O1-NiO₂ (space group P3̄m1, No. 164), +1.5% uniaxial strain along [1-100] by r²SCAN+D3(BJ) (remark: without LO-TO splitting) => top zone-centre optical mode 673 1/cm
TiWN₂ (space group Pmm2, No. 25) by SCAN+rVV10 => average volume per atom 9.8 Å^3/atom
Ti₃Cu (space group Pm3̄n, No. 223), on the lattice of Ti3Pd by r²SCAN => mean nearest-neighbour distance 2.598 Å, average distance from the Cu site to its 12 nearest neighbors 2.821 Å
Mg8SeTe7 (space group P3m1) by r²SCAN => calculated lowest direct band-gap energy E_dir 2.714 eV
Zn₃SnS₂Se₂ (space group Cmmm, No. 65) by HSE06 (remark: without LO-TO splitting) => top zone-centre optical mode 249 1/cm
WCuNi₂ (space group I4̄m2, No. 119) by r²SCAN => formation energy from the elements 0.17 eV per atom
CaMgScIn (space group F4̄3m, No. 216) by r²SCAN => lowest q = 0 optical phonon frequency ν_opt (minus sign if imaginary) 123.7 1/cm
In₂STe₂ (space group Imm2, No. 44) by HSE06 => calculated lowest direct band-gap energy E_dir 1.900 eV
Si₄C₃Ge (space group P4̄3m, No. 215), at 4 GPa by r²SCAN => density of states N(E) averaged over approximately EF ± 0.2 eV 0.120 states/eV per atom
CsK₂LiCl₄ (space group Cmmm, No. 65) by PBEsol => compression modulus 19 GPa
TlAlPAs (space group Cm, No. 8), on the lattice of InAlPAs by PBEsol => calculated electronic band gap 0.34 eV
SnSi₇ (space group I4̄2m, No. 121), -2% biaxial strain in the (001) plane by r²SCAN => average volume per atom 21.1 Å^3/atom
MgHg₂STe₂ (space group P3m1, No. 156) by r²SCAN+SOC (remark: doubtful: it includes the strain energy of another functional's geometry) => formation energy from the elements -0.58 eV per atom
Cd₅SSe₃Te (space group Imm2, No. 44) by PBEsol (remark: without LO-TO splitting) => top zone-centre optical mode 251 1/cm
Hf₂MoPd (space group P4/mmm, No. 123) by r²SCAN => formation energy from the elements -0.46 eV per atom
BiSb3Se6 (space group Pm) by r²SCAN+D3(BJ) => calculated lowest direct band-gap energy E_dir 0.314 eV
Ag₂BiGaS₄ (space group I4̄, No. 82), on the lattice of Ag2BiGaSe4 by r²SCAN+D3(BJ) => average ε∞ 6.731, orientationally averaged refractive index in the long-wavelength limit 2.595, Δn (ne − no) 0.085
Ga₅PBi₃Sb (space group Imm2, No. 44) by r²SCAN => lowest q = 0 optical phonon frequency ν_opt (minus sign if imaginary) 32.70 1/cm
Ba₂Cd₃Ge (space group R3̄m, No. 166) by PBEsol => average volume per atom 27.0 Å^3/atom
Mg₃HfZr₅ (space group Cm, No. 8) by r²SCAN => isotropic aggregate VP 4.902 km/s, polycrystalline shear wave velocity 2.865 km/s, Debye characteristic temperature from elastic data 330.9 K
Sc₄PAsBi₂ (space group P2/m, No. 10) by MS-B86bl => density of states N(E) averaged over approximately EF ± 0.2 eV 0.243 states/eV per atom
Na₂AuBr (space group Fm3̄m, No. 225) by PBEsol+SOC => CBM effective mass 0.23 mₑ
SrCaTi₂SnO₈ (space group Cm, No. 8) by r²SCAN => average volume per atom 13.4 Å^3/atom
TaVPt₂ (space group Fmmm, No. 69) by PET-OMat-S (machine-learned potential) => highest Gamma-point phonon wavenumber of the calculated cell 247.3 1/cm